Calculated properties

Formula & Space group & Case & Theory & Remark & Result \\
\hline
Mg1 O4 Se1 & Pnma & magnesium monovacancy ($\mathrm{V_{Mg}}$) & HSE & - & transition level above valence band (+4/+2) 0.27 eV; transition level below conduction band (+4/+2) 5.36 eV; transition level above valence band (+2/+1) 0.54 eV; transition level below conduction band (+2/+1) 5.09 eV \\
Ag1 Rb1 Se4 & P2$_1$2$_1$2$_1$ & silver monovacancy ($\mathrm{V_{Ag}}$) & HSE & further charges may be stable; From another starting structure this defect rearranged the whole cell, so a lower form exists, its energies are upper limits, and its levels may be wrong & transition level above valence band (+1/0) 0.06 eV; transition level below conduction band (+1/0) 1.89 eV; transition level above valence band (0/-1) 0.48 eV; transition level below conduction band (0/-1) 1.47 eV \\
Mg1 Se2 Zn1 & R3m & selenium monovacancy ($\mathrm{V_{Se}}$), position 3a, x/a = 0, y/b = 0, z/c = 0.13 & r²SCAN+rVV10 with HSE06 band edges & further charges may be stable & transition level above valence band (+2/0) 1.72 eV; transition level below conduction band (+2/0) 1.05 eV; transition level above valence band (0/-2) 2.64 eV; transition level below conduction band (0/-2) 0.12 eV \\
K1 La1 Te2 & R$\bar{3}$m & zirconium atom occupying a lanthanum lattice site ($\mathrm{Zr_{La}}$) & r²SCAN+rVV10 with HSE06 band edges & further charges may be stable & transition level above valence band (+1/0) 1.53 eV; transition level below conduction band (+1/0) 0.67 eV \\
Cd2TeSe & I-42d & interstitial Se & r²SCAN+rVV10 with HSE06 band edges & further charges may be stable & transition level above valence band (+2/0) 0.23 eV; transition level below conduction band (+2/0) 1.24 eV \\
β-Ga$_2$O$_3$ & C2/m & calcium atom occupying a gallium lattice site adjacent to hydrogen in an interstitial position ($\mathrm{Ca_{Ga}}$–$\mathrm{H_{i}}$) & r²SCAN & - & transition level above valence band (+1/0) -0.08 eV \\
B1 O2 Se1 Y1 & Cmc2$_1$ & silicon atom occupying a boron lattice site ($\mathrm{Si_{B}}$) & DD-RSH-CAM & - & transition level above valence band (+1/0) 2.13 eV; transition level below conduction band (+1/0) 2.18 eV; transition level above valence band (0/-1) 2.40 eV; transition level below conduction band (0/-1) 1.91 eV \\
monoclinic ZrO2 & P21/c & O vacancy & r²SCAN & - & transition level above valence band (+2/+1) 2.86 eV; transition level above valence band (+1/0) 3.33 eV; transition level above valence band (0/-1) 4.14 eV \\
Te2Se & P63mc & Cl on Se's site & r²SCAN+rVV10 with HSE06 band edges & - & transition level above valence band (+1/0) 0.80 eV; transition level below conduction band (+1/0) 0.00 eV \\
ternary skutterudite Rh2Ge3Se3 & R-3 & N on Se's site, site 18f at 0.05 0.6 0.6 & r²SCAN with HSE06 band edges & - & transition level above valence band (0/-1) 0.01 eV; transition level below conduction band (0/-1) 0.96 eV \\
Ag2 Al1 In1 Se4 & I$\bar{4}$ & silver monovacancy ($\mathrm{V_{Ag}}$), 2c (0, 0.5, 0.25) & r²SCAN+rVV10 with HSE06 band edges & - & transition level above valence band (0/-1) 0.09 eV; transition level below conduction band (0/-1) 1.52 eV \\
Ba1 F2 O7 Si2 Y2 & P$\bar{1}$ & fluorine monovacancy ($\mathrm{V_{F}}$), Wyckoff position 2i (0.35, 0.48, 0.07) & HSE & further charges may be stable & transition level above valence band (+1/0) 5.52 eV; transition level below conduction band (+1/0) 1.41 eV; transition level above valence band (0/-1) 6.13 eV; transition level below conduction band (0/-1) 0.80 eV \\
Ba5 S1 Se4 & Immm & selenium monovacancy ($\mathrm{V_{Se}}$), on the 4j site with fractional coordinates 0.5, 0, 0.3 & HSE & further charges may be stable & transition level above valence band (+2/+1) 1.72 eV; transition level below conduction band (+2/+1) 1.12 eV; transition level above valence band (+1/0) 2.78 eV; transition level below conduction band (+1/0) 0.06 eV \\
N3 Sr2 Ta1 & C2/c & titanium atom occupying a tantalum lattice site ($\mathrm{Ti_{Ta}}$) & HSE & - & transition level above valence band (+3/+2) 0.43 eV; transition level below conduction band (+3/+2) 3.08 eV \\
β-CuSCN & P6$_3$mc & hydrogen in an interstitial position ($\mathrm{H_{i}}$) & DD-RSH-CAM & - & transition level above valence band (+1/0) 1.08 eV; transition level below conduction band (+1/0) 3.42 eV; transition level above valence band (0/-1) 2.08 eV; transition level below conduction band (0/-1) 2.42 eV \\
Al3BC3 & P63cm & Co on Al's site, site 6c at 0.35 0 0.89 & r²SCAN with HSE06 band edges & - & transition level above valence band (+1/0) 0.44 eV; transition level below conduction band (+1/0) 2.14 eV; transition level above valence band (0/-1) 0.85 eV; transition level below conduction band (0/-1) 1.73 eV; transition level above valence band (-1/-2) 2.12 eV; transition level below conduction band (-1/-2) 0.46 eV \\
Lu$_3$Ga$_5$O$_{12}$ garnet & - & lutetium monovacancy ($\mathrm{V_{Lu}}$) & HSE & - & transition level above valence band (-2/-3) 1.73 eV; transition level below conduction band (-2/-3) 3.48 eV \\
AgZnPS4 & Pna21 & Ag vacancy & r²SCAN with HSE06 band edges & further charges may be stable & transition level above valence band (+1/0) 0.41 eV; transition level below conduction band (+1/0) 2.98 eV; transition level above valence band (0/-1) 0.52 eV; transition level below conduction band (0/-1) 2.87 eV \\
RbNbO3 & P4mm & Nb vacancy & HSE & - & transition level above valence band (+1/0) 0.26 eV; transition level below conduction band (+1/0) 2.81 eV; transition level above valence band (0/-1) 1.22 eV; transition level below conduction band (0/-1) 1.84 eV; transition level above valence band (-1/-2) 1.39 eV; transition level below conduction band (-1/-2) 1.67 eV \\
B6 Ca2 O11 & P2$_1$/c & boron monovacancy ($\mathrm{V_{B}}$), 4e site (0.2, 0.24, 0.31) & HSE & further charges may be stable & transition level above valence band (+3/+1) 0.24 eV; transition level below conduction band (+3/+1) 7.28 eV; transition level above valence band (+1/0) 2.17 eV; transition level below conduction band (+1/0) 5.35 eV; transition level above valence band (0/-1) 2.26 eV; transition level below conduction band (0/-1) 5.26 eV \\
bixbyite In2O3 & Ia-3 & W on In's site next to interstitial H & PBE0 & - & transition level above valence band (+4/+3) 2.45 eV \\
PbIBr & Pnma & interstitial H & HSE & - & transition level above valence band (+1/-1) 2.07 eV; transition level below conduction band (+1/-1) 1.19 eV \\
Li1 O5 Te1 V1 & P2$_1$2$_1$2$_1$ & oxygen monovacancy ($\mathrm{v_{O}}$), position 4a, x/a = 0.18, y/b = 0.68, z/c = 0.08 & DD-RSH-CAM & further charges may be stable & transition level above valence band (+2/+1) 1.68 eV; transition level below conduction band (+2/+1) 3.57 eV \\
Au3 K3 Sb2 & R$\bar{3}$m & native potassium interstitial ($\mathrm{K_{i}}$) & HSE & - & transition level above valence band (+1/0) 1.38 eV; transition level below conduction band (+1/0) 0.01 eV \\